CH3CH(CH3)OH adsorbed on Ru(0001) precovered with 1.3 hfac per nm², 1.59 nm² cell, hfac: hexafluoroacetylacetonate by r2SCAN+rVV10//rev-vdW-DF2 (remark: the same calculation in rev-vdW-DF2 missed its lab check on clean surfaces; the clean surface's cell may differ in width) -> change in adsorbate binding energy from the clean surface (positive = weakened, negative = strengthened) -0.45 eV
Rh(CH2CHCH2)3 adsorbed on Rh(111) precovered with 10.2 O per nm², 1.57 nm² cell by RPBE//rev-vdW-DF2 (remark: the same calculation in rev-vdW-DF2 missed its lab check on clean surfaces; an adsorbed state may be short-lived; it may split as it lands; it binds differently on the clean surface) -> change in adsorbate binding energy from the clean surface (positive = weakened, negative = strengthened) -0.16 eV
Ir(MeCp)(chd) adsorbed on Ir(211) precovered with 7.7 NH per nm², 1.82 nm² cell, chd: 1,3-cyclohexadiene by RPBE//rev-vdW-DF2 (remark: the same calculation in rev-vdW-DF2 missed its lab check on clean surfaces; an adsorbate's ring lies on the surface, and has nearly left its metal; an adsorbed state may be short-lived; it binds differently on the clean surface) -> change in adsorbate binding energy from the clean surface (positive = weakened, negative = strengthened) 3.27 eV
COOH adsorbed on Mo(321) already carrying 1.2 C₆H₆ adsorbates per square nanometre, 1.67 nm² cell by rev-vdW-DF2 (remark: this method missed its lab check on clean surfaces; the clean surface's cell may differ in width) -> change in adsorbate binding energy from the clean surface (positive = weakened, negative = strengthened) -0.03 eV
Ru(dmbd)(CO)3 adsorbed on Al-terminated RuAl(100) precovered with 6.2 CH3 per nm², 1.61 nm² cell, dmbd: 2,3-dimethylbutadiene by r2SCAN+rVV10//rev-vdW-DF2 (remark: the same calculation in rev-vdW-DF2 missed its lab check on clean surfaces; it binds differently on the clean surface) -> change in adsorbate binding energy from the clean surface (positive = weakened, negative = strengthened) 0.39 eV